Q: What does r2SCAN molecular dynamics give for a PKA on the C sublattice of SiC (silicon carbide) (P63mc) (4H polytype, on one of the polytype's inequivalent sites, bonded to 4 Si, 192-atom cell at 0 K, kicked about 3° off [11-20], 36° from pointing at a bonded neighbour, on a line that passes 0.2 Å from the C atom 3.1 Å ahead)?
A: The largest single-atom E_kin excluding the struck atom, following a recoil of 11.9 eV is 1.9 eV, the largest single-atom E_kin excluding the struck atom, following a recoil of 14.3 eV is 2.2 eV, the largest single-atom E_kin excluding the struck atom, following a recoil of 17.2 eV is 2.6 eV, the largest single-atom E_kin excluding the struck atom, following a recoil of 18.8 eV is 2.7 eV and the largest single-atom E_kin excluding the struck atom, following a recoil of 20.6 eV is 2.9 eV.

Task: estimate the r2SCAN molecular dynamics result for a PKA on the O sublattice of MgO (magnesium oxide) (Fm-3m) ([-0.38 0.53 1] recoil in a 184-atom cell at 0 K, 6-fold Mg coordination, launched 33° from the vector to a bonded neighbour, initial line of flight passing 1.1 Å from the Mg atom 1.8 Å ahead).
Answer: largest single-atom E_kin excluding the struck atom, following a recoil of 11.9 eV 2.2 eV, largest single-atom E_kin excluding the struck atom, following a recoil of 17.2 eV 3.0 eV, largest single-atom E_kin excluding the struck atom, following a recoil of 20.6 eV 3.4 eV, largest single-atom E_kin excluding the struck atom, following a recoil of 24.8 eV 3.8 eV, largest single-atom E_kin excluding the struck atom, following a recoil of 29.7 eV 5.7 eV and largest single-atom E_kin excluding the struck atom, following a recoil of 32.6 eV 7.7 eV

Task: estimate the r2SCAN molecular dynamics result for a PKA on the Al sublattice of AlN (aluminum nitride) (P63mc) (wurtzite, PKA bonded to 4 N, 192-atom supercell at 0 K, recoil direction [0.91 -0.22 -0.69 -1], 48° from the direction to a bonded neighbor, impact parameter 0.9 Å with the N atom 4.3 Å ahead).
Answer: largest single-atom E_kin excluding the struck atom, following a recoil of 35.7 eV 4.1 eV, largest single-atom E_kin excluding the struck atom, following a recoil of 39.1 eV 4.9 eV and largest single-atom E_kin excluding the struck atom, following a recoil of 42.8 eV 5.6 eV

Q: What does r2SCAN molecular dynamics give for a PKA on the N sublattice of Si3N4 (silicon nitride) (β-Si3N4, PKA off the threefold axes and bonded to 3 Si, 182-atom supercell, 0 K, recoil direction [-0.5 1 -0.5 -0.02], 62° from the direction to a bonded neighbor, impact parameter 0.0 Å with the N atom 4.8 Å ahead)?
A: The largest single-atom E_kin excluding the struck atom, following a recoil of 29.7 eV is 8.7 eV.